cubic perovskite yttrium orthoaluminate in Pm3̄m, #221, at a pressure of 5 GPa
functional: GGA-PBE
lattice parameter along the a axis: 3.684 Å
calculated density: 5.444 g/cc
mean nearest-neighbour (NN) spacing: 1.994 Å
min. O–1NN distance: 1.842 Å
largest O–ligand distance in the first coordination shell: 1.842 Å
(V − V0)/V0: -2.336 %
measured: YAlO3 (perovskite, Pnma) at ambient pressure: density 5.37 g/cm³ (single crystal)

hexagonal Ir₂Cu₃Al₃ in P6̄m2, #187, at a pressure of 2 GPa
functional: GGA-PBE
lattice parameter along the a axis: 4.208 Å
c lattice constant: 7.654 Å
calculated density: 9.281 g/cc
mean nearest-neighbour (NN) spacing: 2.463 Å
min. Cu–1NN distance: 2.429 Å
largest Cu–ligand distance in the first coordination shell: 2.735 Å

hexagonal K₂Hg₂BiSb in P6̄m2, #187, at a pressure of 3 GPa
functional: GGA-PBEsol
lattice parameter along the a axis: 4.834 Å
calculated density: 7.452 g/cc
mean nearest-neighbour (NN) spacing: 3.042 Å
min. Sb–1NN distance: 2.791 Å
largest Sb–ligand distance in the first coordination shell: 2.791 Å
(V − V0)/V0: -14.42 %

tetragonal GaAl₂SbAs₂ in I4̄m2, #119, at a pressure of 4 GPa
functional: GGA-PBE
lattice parameter along the a axis: 4.096 Å
c lattice constant: 17.36 Å
calculated density: 4.508 g/cc
mean nearest-neighbour (NN) spacing: 2.483 Å
min. Sb–1NN distance: 2.600 Å
largest Sb–ligand distance in the first coordination shell: 2.600 Å